DFT results

Sn2Ge8S2TeSe7 [Pm]
functional: PET-OMat-S (machine-learned potential)
atomic volume: 24.7 Å^3/atom

MgCo2Sc [No. 63]
functional: HSE06
atomic volume: 14.0 Å^3/atom

ZrTi3Ta6Si8 [P1]
functional: MACE-MPA-0 (machine-learned potential)
atomic volume: 16.1 Å^3/atom

BaSrAu4 [P6/mmm]
functional: r²SCAN
atomic volume: 26.8 Å^3/atom

Cu4AgHf [No. 216]
functional: MACE-MPA-0 (machine-learned potential)
atomic volume: 14.1 Å^3/atom

Pt4Co [No. 87]
functional: GGA-PBEsol
atomic volume: 14.3 Å^3/atom

W2ZnMgN4 [No. 44]
functional: GGA-PBEsol
atomic volume: 9.7 Å^3/atom

Nb3Ti3C2 [No. 25]
functional: GGA-PBEsol
atomic volume: 14.3 Å^3/atom

Ni2CuSb [Fm-3m]
functional: r2SCAN+rVV10
atomic volume: 12.8 Å^3/atom

SnCdK2S4 [No. 121]
functional: GGA-PBEsol
atomic volume: 24.8 Å^3/atom

Ni5Pd4Co2 [No. 12]
functional: GGA-PBEsol
atomic volume: 12.1 Å^3/atom

MoW4Ta5 [No. 123]
functional: PET-OMAD-S (machine-learned potential)
atomic volume: 16.5 Å^3/atom